First-principles data

[DFT (LDA)] wurtzite AlN with 4.17% Li and 4.17% P on the cation sublattice, zero pressure, single Al44Li2P2N48 SQS realization, uniform (no nucleation or domain walls) switching through the layered hexagonal structure (remark: not checked against measurements): energy barrier for polarization reversal = 188.0 meV per formula unit, energy offset of the reversed-polarization state from the starting state, without dopant migration = 3.4 meV per formula unit, half of the polarisation reversal 2P_s along the c-axis = 136.9 μC cm⁻²
[HSE06 on r2SCAN+rVV10 geometries] polar orthorhombic (Pca21) Hf0.5Zr0.5O2 with La on 6.25% of the cation sites and Ta on 6.25% of the cation sites, Hf14Zr14La2Ta2O64 SQS (one configuration), (001) film strained biaxially by -2%, collective polarization reversal, anions crossing the cation planes, Pbcm-mediated (remark: not checked against measurements): energy barrier for polarization reversal = 144.5 meV per formula unit